Simulation summary

| Crystal | Space group | Case | Functional | Remark | Result |
|---|---|---|---|---|---|
| Bi7Ta3O18 | P1 | Co on Ta's site, site 1a at 0.19 0.84 0.19, in the growth that favours it most | r2SCAN with HSE06 band edges | further charges may be stable | formation energy with the Fermi level at midgap 0.30 eV |
| NASICON-type NaSn$_{2}$P$_{3}$O$_{12}$ | R-3c | Sn$_{\mathrm{Na}}$ | hybrid DFT (HSE06) | further charges may be stable | (3+/2+) charge transition level above the VBM 0.47 eV; (3+/2+) charge transition level below the CBM 4.89 eV; (2+/+) charge transition level above the VBM 0.53 eV; (2+/+) charge transition level below the CBM 4.83 eV |
| Zr2WSi2 | P4/mbm | (100) surface, ending in half a plane of W over Si | DFT (r2SCAN) | - | specific surface energy 2.51 J/m² |
| 4H-silicon carbide | - | As$_{\mathrm{Si}}$–O$_{\mathrm{i}}$ complex | hybrid DFT (HSE06) | - | metastable (+/0) charge transition level above the VBM 3.00 eV; metastable (+/0) charge transition level below the CBM 0.14 eV; metastable (0/-) charge transition level above the VBM 1.34 eV; metastable (0/-) charge transition level below the CBM 1.80 eV |